DFT results

GaZrHf [Ima2]; TPSS; N(E) within ~0.4 eV of E_F: 0.971 states/eV per atom
SnSSe [P63mc], 2D sheet, 1 ML; HSE06@PBE; computed smallest direct gap: 2.099 eV
MoWO6 [Amm2], 2D sheet, 2-layer slab; DFT-LDA; energy of cleavage: 0.4 J m⁻²
vacancy-ordered double perovskite Rb2SnBr6 [Fm-3m], neutral Sn vacancy, 36-atom cell, from the pure elements; DFT (PBE) (remark: doubtful: the cell's symmetry or starting geometry may have kept it from a lower structure); defect formation enthalpy ΔH_f: 7.2 eV
Bi3YO4Cl4, 2D sheet; DFT (PBE); computed energy gap: 3.0 eV
TaTi [Cmmm]; PET-OMat-S (machine-learned potential); ΔH_f: 0.1 eV atom⁻¹
orthorhombic ZnSb [Pbca], (100) surface, 9.4 Å film; DFT-LDA; computed smallest direct gap: 0.935 eV
AlSc5N6 [P2/m], Se substitutional on N (site 3 of 4), 1 of 12 replaced; DFT-LDA; energy of substitution: 3.8 eV
Ga2SeS, neutral S-on-Se antisite in a sheet, 36-atom supercell; PW91 (remark: doubtful); EA: 3.8 eV
NiCoSi2 [Pmc21]; SevenNet-0 (machine-learned potential); volume per atom: 12 A^3/atom
Ni3PtCo3Fe [P-4m2]; PW91; N(E) within ~0.4 eV of E_F: 1.129 states/eV per atom; spin polarisation near the Fermi level: -47.25 %; largest local magnetic moment (spin contribution): 2.638 μB
BiTlSeTe [R3m], (11-20) face, 6.6 Å thick; DFT (PBEsol); mean nearest-neighbour distance: 2.836 Å; separation of the film's two opposite outermost atomic planes: 4.499 Å; shortest interatomic distance: 2.777 Å
HfN [P63/mmc], (10-10) face, 5.5 Å thick; DFT (PBEsol) (remark: doubtful); N(E) within ~0.2 eV of E_F: 0.332 states/eV per atom
CdBe4S3Se2 [R3m], (11-20) surface, 3.6 Å film; HSE06 hybrid DFT; E_vac − E_VBM: 7.0 eV
Ta3Hf2C5 [C2/m], neutral missing Ta atom (site 2 of 2), 30-atom supercell; r2SCAN meta-GGA; N(E) within ~0.4 eV of E_F: 0.209 states/eV per atom
PdIr [P4/mmm], (110) face, 7.8 Å thick; DFT (PBEsol); N(E) within ~0.2 eV of E_F: 1.429 states/eV per atom